Calculated properties

Zr3IrAl3Si2 (space group P-62m) by DFT (r2SCAN) => resistivity times mean free path along worst axis 39.0 ×10⁻¹⁶ Ω m²
LiSnN (space group C2/m, no. 12) by r2SCAN+rVV10 => resistivity times mean free path along worst axis 790 ×10⁻¹⁶ Ω m²
Sc3Rh2Au (space group P4/mmm, no. 123) by DFT (r2SCAN) => resistivity times mean free path along worst axis 15.2 ×10⁻¹⁶ Ω m²
La3SnO (space group Imm2, no. 44) by r2SCAN+rVV10 => resistivity times mean free path along worst axis 28.4 ×10⁻¹⁶ Ω m², spin polarisation of current 3 %
Pd2PtGa (space group P4/mbm, no. 127) by DFT (r2SCAN) => resistivity times mean free path along worst axis 11.8 ×10⁻¹⁶ Ω m²
Sr2YPtO6 (space group P21/c, no. 14) by DFT (r2SCAN) => resistivity times mean free path along worst axis 47.8 ×10⁻¹⁶ Ω m², spin polarisation of current -100 %
Sr5Mg2In (space group Pbam) by DFT (r2SCAN) => resistivity times mean free path along worst axis 40.1 ×10⁻¹⁶ Ω m²
Y3AuAl3Sn2 (space group P-62m) by DFT (r2SCAN) => resistivity times mean free path along worst axis 29.8 ×10⁻¹⁶ Ω m²
Ni8Ir (space group I4/mmm) by DFT (r2SCAN) => resistivity times mean free path along worst axis 8.13 ×10⁻¹⁶ Ω m², spin polarisation of current 58 %
HfPdAu (space group C2/m, no. 12) by DFT (r2SCAN) => resistivity times mean free path along worst axis 18.5 ×10⁻¹⁶ Ω m²
CoIn6Bi2 (space group P-62m, no. 189) by r2SCAN+rVV10 => resistivity times mean free path along worst axis 21.2 ×10⁻¹⁶ Ω m²
PdCuGe (space group C2/m, no. 12) by DFT (r2SCAN) => resistivity times mean free path along worst axis 19.5 ×10⁻¹⁶ Ω m²
MnCu2Al3 (space group P4/mmm, no. 123) by DFT (r2SCAN) => resistivity times mean free path along worst axis 16.0 ×10⁻¹⁶ Ω m², spin polarisation of current 22 %
Zr12Co5Bi (space group Immm, no. 71) by DFT (r2SCAN) => resistivity times mean free path along worst axis 35.4 ×10⁻¹⁶ Ω m², spin polarisation of current 56 %
Mg3In3Sn (space group P63/m, no. 176) by DFT (r2SCAN) => resistivity times mean free path along worst axis 13.5 ×10⁻¹⁶ Ω m²
Ac4IrBr5 (space group Immm, no. 71) by r2SCAN+rVV10 => resistivity times mean free path along worst axis 433 ×10⁻¹⁶ Ω m²
Ti2W (space group I4/mmm, no. 139) by DFT (r2SCAN) => resistivity times mean free path along worst axis 15.0 ×10⁻¹⁶ Ω m², spin polarisation of current 25 %
La4Ru3C5 (space group C2/m, no. 12) by DFT (r2SCAN) => resistivity times mean free path along worst axis 118 ×10⁻¹⁶ Ω m²
Y5Bi3 (space group P63/mcm, no. 193) by r2SCAN+rVV10 => resistivity times mean free path along worst axis 39.9 ×10⁻¹⁶ Ω m², spin polarisation of current 30 %
La2Cu4Ga3Si (space group P-4m2, no. 115) by DFT (r2SCAN) => resistivity times mean free path along worst axis 25.1 ×10⁻¹⁶ Ω m²
ZrNi2Ga5 (space group I4/mmm) by DFT (r2SCAN) => resistivity times mean free path along worst axis 25.2 ×10⁻¹⁶ Ω m²
MoNiP2 (space group Pnma) by DFT (r2SCAN) => resistivity times mean free path along worst axis 40.1 ×10⁻¹⁶ Ω m²
Ag3Au8In2 (space group Cmmm, no. 65) by DFT (r2SCAN) => resistivity times mean free path along worst axis 15.2 ×10⁻¹⁶ Ω m²
Y3Sc2Zn3 (space group Immm, no. 71) by DFT (r2SCAN) => resistivity times mean free path along worst axis 21.2 ×10⁻¹⁶ Ω m²
Ni3AlSi (space group C2/m, no. 12) by DFT (r2SCAN) => resistivity times mean free path along worst axis 15.9 ×10⁻¹⁶ Ω m²
hcp Pd (space group P63/mmc, no. 194) by DFT (r2SCAN) => resistivity times mean free path along worst axis 6.31 ×10⁻¹⁶ Ω m², spin polarisation of current -14 %
V2NiGe (space group P21/m, no. 11) by DFT (r2SCAN) => resistivity times mean free path along worst axis 38.8 ×10⁻¹⁶ Ω m²
Hf6CoPt2 (space group Amm2, no. 38) by DFT (r2SCAN) => resistivity times mean free path along worst axis 43.5 ×10⁻¹⁶ Ω m²
TiCd (space group P4/nmm, no. 129) by DFT (r2SCAN) => resistivity times mean free path along worst axis 20.6 ×10⁻¹⁶ Ω m²
BaYPt2 (space group P4/mmm, no. 123) by DFT (r2SCAN) => resistivity times mean free path along worst axis 24.7 ×10⁻¹⁶ Ω m²
LiMg3Zn (space group Cmcm, no. 63) by DFT (r2SCAN) => resistivity times mean free path along worst axis 17.4 ×10⁻¹⁶ Ω m²
MgAg14Sn (space group P4/mmm, no. 123) by DFT (r2SCAN) => resistivity times mean free path along worst axis 13.0 ×10⁻¹⁶ Ω m²